DFT results

Compound; Symmetry; Theory; Remark; Energy of mixing ΔE_mix (reference states: Fe₄Pd₅ and Fe₄Pt₅, both in space group I4/mmm) [meV/atom]
Fe₄PdPt₄; I4/mmm; HSE; doubtful: it includes the strain energy of another functional's geometry; 0.264